Relaxed structures from a DFT study of these cases:
- a Ge dangling bond (backed by two Ge and one Si) with added NH2 near the interface of SiO2 on relaxed Si0.25Ge0.75(001)
- a Ge dangling bond (backed by two Ge and one Si) near the interface of SiO2 on relaxed Si0.25Ge0.75(001)

They can include metastable forms and reference structures, such as a clean host or a free molecule. Learned potentials proposed many of the starting structures, and made any amorphous part.

A periodic cell (Ge70H5NO72Si66), relaxed in r2SCAN:
214
Lattice="11.2212 0 0 0 11.2212 0 0.0683 0.5976 30.4881" pbc="T T T"
O 10.484 5.562 0.072
H 3.719 8.524 0.101
O 11.171 0.305 0.353
Ge 1.653 7.295 0.447
O 3.626 11.133 0.449
Ge 6.72 1.21 0.499
O 5.489 9.371 0.497
Si 4.789 4.824 0.714
Si 6.679 6.379 0.725
Si 0.996 1.483 0.809
Si 10.11 10.363 0.822
Si 9.605 4.476 0.898
Si 5.946 8.386 1.737
Si 2.793 0.379 1.819
Ge 5.688 2.949 1.926
Ge 2.904 5.776 1.897
Ge 0.126 8.625 1.936
Ge 8.369 0.185 2.025
Ge 11.063 3.035 2.098
Ge 8.308 5.752 2.334
Ge 4.198 1.605 3.329
Ge 4.308 7.271 3.269
Ge 7.086 9.828 3.346
Ge 1.596 10.018 3.297
Ge 1.46 4.387 3.356
Ge 9.878 7.274 3.416
Ge 9.727 1.594 3.515
Ge 7.016 4.195 3.6
Ge 0.055 0.129 4.738
Si 2.926 8.623 4.739
Ge 5.604 11.306 4.695
Si 2.842 2.992 4.766
Ge 5.569 5.749 4.791
Ge 0.035 5.783 4.781
Si 8.502 8.604 4.838
Si 8.449 2.937 4.987
Ge 1.449 1.582 6.138
Ge 1.486 7.221 6.121
Ge 7.07 7.166 6.145
Ge 7.012 1.486 6.194
Si 4.183 4.362 6.177
Si 9.868 4.377 6.205
Si 4.241 9.969 6.156
Si 9.877 9.978 6.175
Ge 2.857 0.149 7.55
Ge 5.642 8.59 7.542
Ge 0.04 2.977 7.569
Ge 5.6 2.958 7.554
Ge 2.827 5.77 7.566
Ge 8.465 5.76 7.58
Ge 0.044 8.591 7.563
Ge 8.477 11.34 7.582
Ge 4.214 1.575 9.012
Ge 9.851 1.571 8.995
Ge 7.058 4.329 8.987
Ge 1.445 4.356 9.006
Ge 4.232 7.192 8.978
Ge 9.84 7.193 9.004
Ge 7.062 9.949 9
Ge 1.465 9.967 9.005
Si 2.851 2.991 10.4
Si 8.477 2.964 10.384
Ge 5.617 5.748 10.378
Ge 11.22 5.735 10.404
Si 2.866 8.579 10.395
Si 8.443 8.584 10.394
Ge 0.033 11.37 10.416
Ge 5.646 11.373 10.405
Si 9.814 9.957 11.742
Ge 1.47 1.607 11.798
Ge 7.09 1.595 11.791
Si 9.825 4.323 11.78
Si 4.219 4.363 11.769
Ge 1.457 7.151 11.758
Ge 7.037 7.176 11.768
Si 4.246 9.958 11.758
Ge 8.427 5.718 13.144
Ge 11.187 8.538 13.089
Ge 5.662 3.049 13.162
Ge 11.247 3.002 13.219
Ge 2.83 5.71 13.205
Ge 5.594 8.566 13.188
Ge 2.912 11.382 13.152
Ge 8.49 11.361 13.186
Ge 1.395 9.954 14.419
Ge 4.344 1.603 14.58
Ge 9.847 1.597 14.638
Ge 9.84 7.081 14.552
Ge 4.144 7.182 14.634
Ge 7.09 9.915 14.578
Ge 1.452 4.336 14.73
Ge 7.002 4.457 14.683
Si 8.512 8.519 15.928
Si 2.668 8.591 15.916
Si 2.888 2.867 16.05
Si 8.431 3.018 15.987
Ge 0.087 11.341 15.956
Ge 5.76 11.361 15.997
Ge 11.245 5.812 16.138
Ge 5.567 5.916 16.143
Ge 3.775 10.364 17.031
Si 2.045 0.854 17.13
Si 10.313 9.502 17.105
Si 7.218 1.547 17.336
Si 0.842 7.83 17.257
Si 4.269 4.295 17.388
Si 7.061 7.386 17.427
Ge 9.903 4.206 17.493
H 10.922 3.162 17.977
O 8.429 0.894 18.271
O 7.738 6.275 18.396
Si 5.557 2.666 18.546
O 3.302 5.08 18.508
O 6.491 8.551 18.454
H 3.976 10.008 18.5
O 9.888 9.921 18.646
O 1.87 0.798 18.791
O 1.035 7.711 18.908
O 4.373 1.611 18.989
Si 8.886 5.509 19.234
Si 9.013 11.075 19.367
Si 2.933 1.589 19.726
O 0.895 5.228 19.664
O 2.274 3.043 19.849
Si 2.384 4.627 19.767
O 9.95 6.622 19.771
O 6.249 3.175 19.922
Si 6.654 9.162 19.949
Si 0.33 6.716 19.975
O 7.707 10.382 20.039
O 9.983 0.609 20.446
O 8.164 4.842 20.533
O 5.211 9.693 20.493
Si 6.716 4.274 20.992
O 5.582 5.428 21.029
O 7.148 8.005 20.993
O 3.188 1.003 21.195
O 2.986 5.117 21.173
O 3.965 7.51 21.263
O 0.667 7.174 21.483
Si 4.227 5.977 21.704
Si 4.419 8.989 21.731
Si 10.56 11.459 21.924
O 10.053 9.943 22.145
O 3.127 9.827 22.198
O 0.947 11.451 22.189
O 6.841 3.513 22.398
Si 2.557 11.341 22.381
Si 6.936 7.983 22.603
O 5.537 8.774 22.914
O 9.886 1.232 22.999
O 6.898 6.466 23.147
Si 0.513 6.92 23.068
O 4.236 5.834 23.316
O 11.031 5.501 23.383
O 8.151 8.667 23.372
Si 9.665 9.149 23.486
O 10.766 8.017 23.732
O 3.099 0.636 23.818
O 1.944 7.006 23.796
Si 6.56 3.061 23.917
O 5.167 2.266 24.064
O 7.692 1.988 24.341
Si 9.305 1.96 24.315
O 9.793 3.476 24.271
Si 3.215 6.302 24.486
Si 10.122 4.994 24.619
Si 7.178 5.934 24.658
O 6.585 4.426 24.813
O 8.782 5.873 24.831
O 9.658 10.104 24.755
Si 4.079 1.387 24.873
O 2.788 5 25.327
O 3.929 7.38 25.449
O 9.82 1.255 25.683
O 3.165 2.421 25.706
O 6.528 7.009 25.693
O 4.789 11.598 25.942
O 10.948 5.065 25.998
Si 10.228 10.94 25.971
O 0.623 10.803 26.07
Si 3.192 3.871 26.4
Si 5.192 7.595 26.44
O 5.223 9.165 26.861
O 4.626 4.182 27.072
Si 4.533 10.599 27.209
O 9.596 10.332 27.334
O 2.917 10.481 27.351
Si 1.423 11.047 27.46
O 2.144 3.857 27.604
Si 10.691 5.039 27.584
O 1.298 1.386 27.805
O 5.027 6.702 27.777
O 9.188 5.546 27.932
O 10.911 3.536 28.186
Si 5.217 5.154 28.215
O 0.532 6.074 28.244
Si 1.161 2.871 28.395
O 6.771 4.724 28.35
O 0.659 10.209 28.624
Si 10.308 9.759 28.669
O 5.062 11.169 28.654
O 10.321 8.159 28.83
Si 8.044 5.404 29.065
H 2.693 9.483 29.423
Si 0.121 7.053 29.471
H 7.49 2.336 29.745
O 4.493 4.969 29.651
O 7.524 6.814 29.728
O 1.586 2.838 29.947
O 9.522 10.401 29.919
N 3.051 8.745 30.014
O 8.634 4.452 30.259
Si 5.161 11.388 30.287

A periodic cell (Ge70H5NO72Si66), relaxed in r2SCAN:
214
Lattice="11.2212 0 0 0 11.2212 0 0.0683 0.5976 30.4881" pbc="T T T"
O 10.659 5.582 0.171
O 11.203 0.315 0.333
Ge 6.602 1.063 0.417
O 5.3 9.163 0.528
O 3.293 10.867 0.465
Ge 1.711 7.374 0.555
Si 1.004 1.504 0.809
Si 4.904 4.803 0.758
Si 6.759 6.389 0.772
Si 10.107 10.426 0.848
Si 9.676 4.501 0.916
Si 5.95 8.344 1.808
Si 2.743 0.371 1.877
Ge 5.839 2.918 1.895
Ge 3.034 5.804 1.93
Ge 8.358 0.283 1.991
Ge 0.155 8.723 1.992
Ge 11.086 3.038 2.115
Ge 8.375 5.75 2.363
Ge 4.271 1.625 3.271
Ge 1.497 4.406 3.342
Ge 7.139 9.871 3.311
Ge 4.371 7.276 3.365
Ge 9.931 7.279 3.435
Ge 1.607 10.066 3.403
Ge 9.76 1.584 3.537
Ge 7.039 4.216 3.622
Ge 5.641 0.098 4.673
Si 2.896 2.992 4.736
Ge 0.066 0.166 4.813
Ge 0.088 5.793 4.796
Si 2.964 8.644 4.788
Si 8.53 8.632 4.826
Ge 5.632 5.757 4.857
Si 8.49 2.957 4.994
Ge 1.52 7.232 6.148
Ge 7.042 1.498 6.187
Ge 1.5 1.617 6.154
Si 4.213 4.358 6.186
Si 9.906 4.39 6.218
Ge 7.124 7.196 6.171
Si 4.294 10.002 6.172
Si 9.89 9.987 6.201
Ge 2.9 0.172 7.562
Ge 0.078 2.997 7.583
Ge 5.631 2.96 7.561
Ge 2.862 5.771 7.578
Ge 8.507 5.776 7.595
Ge 0.067 8.601 7.579
Ge 5.683 8.616 7.558
Ge 8.491 11.355 7.596
Ge 4.248 1.589 9.03
Ge 9.879 1.585 8.998
Ge 7.087 4.34 8.988
Ge 1.473 4.372 9.025
Ge 4.266 7.204 8.979
Ge 9.87 7.205 9.025
Ge 1.495 9.985 9.006
Ge 7.088 9.969 9.024
Si 2.878 3.002 10.412
Si 8.501 2.975 10.387
Ge 0.023 5.746 10.42
Ge 5.644 5.756 10.381
Si 2.892 8.589 10.394
Si 8.467 8.596 10.408
Ge 0.057 11.381 10.419
Ge 5.67 11.386 10.425
Si 9.839 9.969 11.75
Ge 1.49 1.617 11.804
Ge 7.115 1.608 11.8
Si 9.843 4.333 11.787
Si 4.242 4.376 11.775
Ge 1.48 7.164 11.762
Ge 7.058 7.184 11.775
Si 4.265 9.966 11.764
Ge 11.207 8.547 13.094
Ge 0.039 3.009 13.221
Ge 5.681 3.058 13.165
Ge 2.845 5.718 13.207
Ge 8.443 5.725 13.154
Ge 5.61 8.572 13.189
Ge 2.926 11.386 13.155
Ge 8.511 11.371 13.191
Ge 1.409 9.963 14.426
Ge 4.358 1.608 14.575
Ge 9.861 1.606 14.644
Ge 9.857 7.092 14.557
Ge 4.152 7.193 14.63
Ge 7.108 9.919 14.575
Ge 1.46 4.345 14.729
Ge 7.014 4.461 14.689
Si 8.524 8.527 15.932
Si 2.679 8.597 15.922
Si 2.89 2.864 16.038
Si 8.439 3.018 15.993
Ge 0.097 11.347 15.961
Ge 5.772 11.36 15.987
Ge 11.256 5.819 16.144
Ge 5.563 5.918 16.133
Ge 3.789 10.37 17.029
Si 2.056 0.852 17.13
Si 10.321 9.514 17.117
Si 7.213 1.544 17.331
Si 0.851 7.841 17.262
Si 4.252 4.301 17.368
Si 7.052 7.388 17.405
Ge 9.904 4.213 17.497
H 10.917 3.171 17.995
O 8.399 0.898 18.305
O 7.717 6.274 18.38
O 6.474 8.556 18.428
Si 5.549 2.682 18.514
O 3.263 5.072 18.483
H 3.993 10.025 18.5
O 9.903 9.949 18.658
O 1.883 0.784 18.793
O 1.046 7.72 18.916
O 4.373 1.642 19.015
Si 8.876 5.529 19.22
Si 8.998 11.075 19.386
Si 2.925 1.597 19.731
Si 2.342 4.621 19.738
O 0.857 5.233 19.651
O 9.931 6.661 19.733
O 2.231 3.039 19.837
O 6.29 3.215 19.853
Si 6.64 9.141 19.93
Si 0.309 6.728 19.962
O 7.709 10.344 20.049
O 9.942 0.611 20.49
O 8.158 4.892 20.54
O 5.204 9.684 20.487
Si 6.7 4.31 20.944
O 5.545 5.444 20.965
O 7.107 7.954 20.951
O 2.948 5.114 21.143
O 3.179 1.021 21.207
O 3.917 7.511 21.242
O 0.613 7.171 21.482
Si 4.191 5.974 21.658
Si 4.405 8.977 21.717
Si 10.549 11.458 21.954
O 3.134 9.834 22.203
O 10.033 9.95 22.195
O 0.94 11.432 22.167
O 6.779 3.532 22.343
Si 2.544 11.341 22.376
Si 6.911 7.917 22.559
O 5.524 8.722 22.895
O 9.937 1.234 23.065
O 6.866 6.404 23.118
Si 0.458 6.896 23.061
O 4.212 5.804 23.269
O 8.145 8.567 23.312
O 10.943 5.487 23.359
Si 9.624 9.116 23.5
O 3.051 0.631 23.832
Si 6.515 3.044 23.846
O 1.897 6.925 23.774
O 10.761 8.018 23.762
O 5.134 2.23 23.995
O 7.662 1.984 24.232
Si 9.265 1.949 24.345
O 9.812 3.445 24.41
Si 3.176 6.225 24.439
Si 10.101 4.993 24.649
Si 7.138 5.877 24.63
O 6.535 4.378 24.783
O 8.733 5.829 24.848
O 9.48 10.035 24.79
Si 4.072 1.371 24.851
O 2.789 4.912 25.278
O 3.865 7.294 25.428
O 9.611 1.201 25.74
O 6.473 6.936 25.671
O 3.225 2.393 25.755
O 4.804 11.574 25.907
O 10.975 5.178 25.992
O 0.456 10.837 25.986
Si 10.056 10.895 25.986
Si 3.234 3.859 26.41
Si 5.14 7.535 26.383
O 5.147 9.117 26.724
O 2.776 10.417 27.042
O 4.656 4.241 27.074
Si 4.4 10.511 27.065
Si 1.334 11.073 27.316
O 9.53 10.254 27.374
O 2.188 3.857 27.613
Si 10.739 5.105 27.583
O 1.29 1.399 27.724
O 4.971 6.752 27.797
O 9.25 5.646 27.932
O 10.942 3.582 28.141
Si 5.246 5.197 28.234
O 6.819 4.841 28.324
O 0.607 6.101 28.277
Si 1.172 2.874 28.369
O 0.662 10.222 28.538
O 4.715 10.872 28.637
Si 10.313 9.75 28.695
O 10.388 8.158 28.9
Si 8.099 5.494 29.061
H 2.382 9.345 29.118
H 3.592 8.276 29.346
Si 0.214 7.07 29.519
O 4.549 5.017 29.677
O 7.577 6.893 29.747
N 3.073 9.03 29.805
H 7.624 2.396 29.914
O 1.594 2.811 29.916
O 9.562 10.401 29.949
Si 4.229 10.413 30.127
O 8.733 4.548 30.225

A periodic cell (Ge70H5NO72Si66), relaxed in r2SCAN:
214
Lattice="11.2212 0 0 0 11.2212 0 0.0683 0.5976 30.4881" pbc="T T T"
O 10.501 5.549 0.064
O 11.186 0.293 0.346
O 5.6 9.376 0.444
Ge 6.733 1.196 0.476
Ge 1.657 7.299 0.464
O 3.673 11.163 0.458
Si 4.803 4.803 0.72
Si 6.686 6.372 0.723
Si 1.01 1.47 0.804
Si 10.119 10.356 0.816
Si 9.614 4.466 0.888
Si 5.931 8.383 1.704
Si 2.816 0.375 1.814
Ge 5.708 2.928 1.92
Ge 2.912 5.762 1.895
Ge 0.141 8.624 1.934
Ge 8.373 0.174 2.016
Ge 11.068 3.021 2.089
Ge 8.32 5.744 2.326
Ge 4.211 1.6 3.33
Ge 1.466 4.372 3.347
Ge 4.309 7.271 3.251
Ge 7.084 9.811 3.327
Ge 1.617 10.017 3.29
Ge 9.892 7.265 3.405
Ge 9.732 1.581 3.506
Ge 7.025 4.189 3.592
Ge 0.064 0.121 4.728
Si 2.936 8.615 4.732
Ge 5.617 11.295 4.686
Si 2.854 2.986 4.761
Ge 5.576 5.749 4.776
Ge 0.046 5.773 4.772
Si 8.511 8.601 4.822
Si 8.458 2.929 4.978
Ge 1.459 1.574 6.128
Ge 1.494 7.214 6.113
Ge 7.082 7.159 6.131
Si 4.252 9.961 6.147
Ge 7.02 1.478 6.186
Si 4.194 4.36 6.167
Si 9.878 4.368 6.196
Si 9.885 9.97 6.163
Ge 5.608 2.953 7.543
Ge 5.654 8.582 7.532
Ge 2.867 11.362 7.541
Ge 0.05 2.969 7.56
Ge 2.837 5.764 7.558
Ge 8.474 5.753 7.569
Ge 0.052 8.584 7.553
Ge 8.487 11.333 7.573
Ge 4.222 1.569 9.002
Ge 9.861 1.564 8.986
Ge 1.454 4.35 8.996
Ge 7.067 4.323 8.978
Ge 4.242 7.186 8.968
Ge 9.848 7.186 8.994
Ge 7.072 9.942 8.99
Ge 1.473 9.96 8.995
Si 2.86 2.985 10.39
Si 8.486 2.958 10.374
Ge 5.626 5.741 10.369
Ge 11.229 5.728 10.394
Si 2.875 8.573 10.385
Si 8.451 8.577 10.385
Ge 0.041 11.363 10.407
Ge 5.655 11.366 10.394
Ge 1.465 7.144 11.748
Si 9.822 9.95 11.733
Si 4.254 9.952 11.749
Ge 1.478 1.6 11.789
Ge 7.098 1.588 11.781
Si 9.834 4.317 11.771
Si 4.227 4.356 11.76
Ge 7.045 7.17 11.759
Ge 8.435 5.712 13.135
Ge 11.195 8.531 13.08
Ge 2.92 11.376 13.143
Ge 0.034 2.996 13.209
Ge 5.67 3.043 13.152
Ge 2.838 5.704 13.195
Ge 5.602 8.561 13.179
Ge 8.498 11.354 13.176
Ge 1.403 9.948 14.409
Ge 9.847 7.076 14.544
Ge 4.351 1.597 14.57
Ge 9.854 1.591 14.628
Ge 4.151 7.176 14.624
Ge 7.097 9.91 14.569
Ge 1.459 4.33 14.72
Ge 7.01 4.451 14.674
Si 8.518 8.514 15.921
Si 2.676 8.585 15.908
Ge 0.094 11.335 15.946
Si 2.895 2.861 16.04
Si 8.439 3.011 15.978
Ge 5.767 11.356 15.987
Ge 11.253 5.806 16.128
Ge 5.574 5.91 16.133
Ge 3.782 10.359 17.022
Si 2.052 0.848 17.118
Si 10.321 9.497 17.097
Si 0.849 7.825 17.248
Si 7.224 1.542 17.327
Si 4.276 4.29 17.378
Si 7.067 7.379 17.42
Ge 9.912 4.199 17.483
H 10.931 3.156 17.968
O 8.432 0.886 18.264
O 7.745 6.267 18.386
Si 5.563 2.662 18.537
O 3.31 5.076 18.499
O 6.497 8.541 18.451
H 3.983 10.004 18.491
O 9.896 9.917 18.638
O 1.875 0.794 18.78
O 1.042 7.705 18.9
O 4.38 1.605 18.979
Si 8.895 5.501 19.223
Si 9.017 11.068 19.358
Si 2.939 1.583 19.715
O 0.903 5.223 19.657
O 2.282 3.038 19.84
Si 2.392 4.622 19.757
O 9.956 6.616 19.761
O 6.249 3.172 19.915
Si 6.66 9.153 19.945
Si 0.337 6.71 19.966
O 7.714 10.372 20.032
O 9.985 0.604 20.438
O 8.172 4.836 20.523
O 5.217 9.687 20.489
Si 6.724 4.268 20.983
O 5.592 5.424 21.03
O 7.152 8 20.994
O 3.192 0.996 21.183
O 2.995 5.111 21.164
O 3.971 7.505 21.26
O 0.672 7.168 21.474
Si 4.233 5.972 21.699
Si 4.423 8.985 21.726
Si 10.562 11.454 21.916
O 10.052 9.939 22.138
O 3.131 9.823 22.192
O 0.95 11.443 22.176
O 6.857 3.507 22.389
Si 2.559 11.338 22.369
Si 6.938 7.981 22.603
O 5.538 8.772 22.913
O 9.894 1.228 22.993
Si 0.515 6.915 23.059
O 6.897 6.466 23.154
O 4.236 5.828 23.311
O 11.034 5.496 23.377
O 8.151 8.666 23.374
Si 9.668 9.146 23.48
O 10.765 8.01 23.722
O 3.095 0.64 23.806
O 1.945 7.008 23.789
Si 6.57 3.051 23.905
O 5.175 2.256 24.043
O 7.7 1.979 24.335
Si 9.314 1.954 24.311
O 9.8 3.47 24.27
Si 3.213 6.298 24.478
Si 10.127 4.989 24.616
Si 7.181 5.922 24.659
O 9.668 10.099 24.75
O 6.59 4.414 24.805
O 8.784 5.865 24.83
Si 4.083 1.387 24.855
O 2.779 4.997 25.318
O 3.931 7.37 25.448
O 9.829 1.249 25.678
O 3.183 2.425 25.697
O 6.527 6.983 25.709
O 4.788 11.59 25.92
O 10.957 5.065 25.992
Si 10.237 10.934 25.967
O 0.633 10.796 26.066
Si 3.199 3.874 26.391
Si 5.192 7.59 26.437
O 5.225 9.161 26.854
O 4.631 4.21 27.055
Si 4.538 10.601 27.193
O 9.606 10.324 27.329
O 2.924 10.46 27.345
Si 1.433 11.038 27.457
O 2.16 3.849 27.602
Si 10.703 5.036 27.579
O 1.316 1.378 27.798
O 5.006 6.724 27.797
O 9.2 5.545 27.926
O 10.924 3.531 28.176
Si 5.219 5.164 28.213
O 0.547 6.07 28.238
O 6.776 4.743 28.332
Si 1.173 2.863 28.39
O 0.669 10.201 28.622
O 5.065 11.174 28.632
Si 10.317 9.75 28.664
O 10.331 8.15 28.823
Si 8.053 5.41 29.057
Si 0.135 7.048 29.468
H 2.707 9.507 29.489
O 4.498 4.971 29.648
H 7.524 2.345 29.744
O 7.531 6.816 29.722
H 3.79 8.342 29.84
O 1.595 2.83 29.941
O 9.531 10.392 29.913
O 8.639 4.453 30.247
N 3.078 8.943 30.244
Si 5.174 11.367 30.27

A periodic cell (Ge70H5NO72Si66), relaxed in HSE06:
214
Lattice="11.2212 0 0 0 11.2212 0 0.0683 0.5976 30.4881" pbc="T T T"
O 10.467 5.574 0.092
H 3.717 8.515 0.075
O 11.167 0.298 0.371
Ge 6.723 1.2 0.5
Ge 1.654 7.285 0.46
O 5.468 9.359 0.505
O 3.632 11.137 0.459
Si 4.792 4.828 0.733
Si 6.679 6.376 0.747
Si 0.99 1.479 0.803
Si 10.112 10.352 0.831
Si 9.598 4.48 0.912
Si 5.937 8.383 1.745
Si 2.79 0.385 1.819
Ge 5.691 2.942 1.928
Ge 2.904 5.773 1.914
Ge 0.133 8.621 1.946
Ge 8.368 0.179 2.03
Ge 11.065 3.035 2.1
Ge 8.307 5.754 2.356
Ge 4.195 1.609 3.334
Ge 4.306 7.271 3.279
Ge 1.599 10.023 3.302
Ge 1.459 4.383 3.366
Ge 9.882 7.277 3.427
Ge 7.084 9.824 3.351
Ge 9.726 1.593 3.516
Ge 7.013 4.187 3.607
Ge 0.054 0.13 4.739
Si 2.928 8.627 4.745
Ge 5.601 11.305 4.694
Si 2.843 2.992 4.774
Ge 5.569 5.748 4.794
Ge 0.035 5.781 4.788
Si 8.502 8.605 4.845
Si 8.45 2.934 4.992
Ge 1.448 1.581 6.141
Ge 1.487 7.223 6.123
Ge 7.071 7.164 6.147
Ge 7.009 1.483 6.195
Si 4.183 4.363 6.18
Si 9.868 4.376 6.208
Si 4.242 9.971 6.16
Si 9.877 9.98 6.176
Ge 5.644 8.591 7.542
Ge 2.858 0.15 7.553
Ge 0.04 2.978 7.57
Ge 5.6 2.96 7.554
Ge 2.828 5.772 7.568
Ge 8.466 5.76 7.582
Ge 0.044 8.593 7.564
Ge 8.478 11.341 7.583
Ge 4.214 1.578 9.014
Ge 9.851 1.573 8.996
Ge 7.059 4.33 8.989
Ge 1.446 4.357 9.007
Ge 4.232 7.195 8.979
Ge 9.84 7.195 9.005
Ge 7.064 9.948 9.001
Ge 1.466 9.968 9.007
Si 2.852 2.994 10.401
Si 8.479 2.967 10.384
Ge 11.222 5.737 10.404
Ge 5.618 5.75 10.377
Si 2.867 8.582 10.396
Si 8.443 8.585 10.396
Ge 0.034 11.373 10.416
Ge 5.648 11.374 10.403
Si 9.814 9.959 11.739
Ge 1.471 1.609 11.8
Ge 7.091 1.597 11.788
Si 9.826 4.326 11.777
Si 4.219 4.366 11.767
Ge 1.459 7.153 11.758
Ge 7.036 7.179 11.77
Si 4.246 9.96 11.756
Ge 8.429 5.72 13.142
Ge 11.187 8.541 13.086
Ge 11.247 3.008 13.216
Ge 5.663 3.052 13.156
Ge 2.833 5.713 13.203
Ge 5.592 8.57 13.189
Ge 2.916 11.383 13.151
Ge 8.492 11.363 13.18
Ge 1.398 9.955 14.417
Ge 9.84 7.087 14.549
Ge 4.346 1.606 14.575
Ge 9.845 1.6 14.633
Ge 4.142 7.188 14.637
Ge 7.092 9.919 14.575
Ge 1.452 4.343 14.726
Ge 7.004 4.457 14.68
Si 8.514 8.525 15.924
Si 2.663 8.595 15.919
Ge 0.092 11.348 15.943
Si 2.89 2.871 16.037
Si 8.433 3.018 15.984
Ge 5.763 11.368 15.991
Ge 11.242 5.817 16.131
Ge 5.572 5.917 16.137
Ge 3.774 10.374 17.023
Si 2.05 0.864 17.116
Si 10.315 9.514 17.096
Si 7.216 1.554 17.337
Si 0.832 7.835 17.256
Si 4.269 4.294 17.374
Si 7.069 7.384 17.422
Ge 9.913 4.202 17.484
H 10.932 3.156 17.964
O 8.415 0.908 18.287
O 7.762 6.274 18.375
Si 5.547 2.668 18.536
O 3.305 5.077 18.491
O 6.496 8.539 18.452
H 3.976 10.018 18.494
O 9.889 9.947 18.629
O 1.865 0.82 18.774
O 1.013 7.708 18.905
O 4.365 1.61 18.964
Si 8.889 5.496 19.224
Si 9.01 11.083 19.366
O 0.905 5.227 19.649
Si 2.932 1.596 19.712
O 2.289 3.053 19.85
Si 2.394 4.633 19.755
O 9.95 6.597 19.784
O 6.214 3.179 19.918
Si 6.656 9.158 19.942
Si 0.328 6.705 19.974
O 7.712 10.372 20.028
O 9.976 0.607 20.454
O 8.151 4.821 20.506
O 5.213 9.693 20.475
Si 6.707 4.265 20.984
O 5.586 5.426 21.048
O 7.143 8.011 20.993
O 3.19 1.008 21.178
O 2.995 5.137 21.152
O 3.982 7.52 21.273
O 0.667 7.152 21.483
Si 4.23 5.985 21.706
Si 4.428 9.005 21.723
Si 10.569 11.468 21.927
O 3.136 9.843 22.186
O 10.076 9.954 22.161
O 0.956 11.469 22.178
O 6.849 3.499 22.384
Si 2.564 11.355 22.369
Si 6.935 8.004 22.601
O 5.546 8.809 22.905
O 9.901 1.238 23.005
Si 0.507 6.91 23.068
O 6.886 6.494 23.154
O 4.214 5.836 23.314
O 11.026 5.494 23.389
O 8.154 8.687 23.356
Si 9.67 9.15 23.486
O 10.754 8.004 23.719
O 3.105 0.648 23.805
O 1.929 7.004 23.808
Si 6.569 3.058 23.904
O 5.193 2.237 24.054
O 7.715 2.011 24.341
Si 9.324 1.958 24.326
O 9.844 3.461 24.311
Si 3.206 6.307 24.491
Si 10.123 4.993 24.629
Si 7.166 5.934 24.651
O 6.564 4.429 24.787
O 8.765 5.845 24.817
O 9.659 10.077 24.771
Si 4.089 1.386 24.865
O 2.796 5.009 25.342
O 3.93 7.384 25.445
O 9.813 1.231 25.687
O 3.193 2.438 25.69
O 6.524 7.001 25.697
O 4.775 11.592 25.944
O 10.933 5.111 26.011
Si 10.224 10.921 25.981
O 0.618 10.785 26.077
Si 3.2 3.874 26.404
Si 5.19 7.595 26.439
O 5.22 9.164 26.858
O 4.621 4.187 27.096
Si 4.528 10.594 27.212
O 9.593 10.321 27.345
O 2.914 10.472 27.359
Si 1.42 11.038 27.461
O 2.141 3.841 27.596
Si 10.682 5.04 27.593
O 1.298 1.378 27.79
O 5.025 6.706 27.776
O 9.183 5.54 27.956
O 10.905 3.525 28.157
Si 5.214 5.165 28.231
O 0.526 6.054 28.274
Si 1.152 2.86 28.379
O 6.765 4.731 28.37
O 0.657 10.21 28.629
Si 10.311 9.752 28.676
O 5.057 11.159 28.658
O 10.334 8.155 28.831
Si 8.039 5.404 29.086
H 2.689 9.416 29.377
Si 0.116 7.045 29.487
H 7.487 2.329 29.743
O 4.495 4.993 29.667
O 7.518 6.81 29.751
O 1.56 2.825 29.932
O 9.529 10.388 29.929
N 3.041 8.718 30.013
O 8.628 4.452 30.277
Si 5.157 11.378 30.291
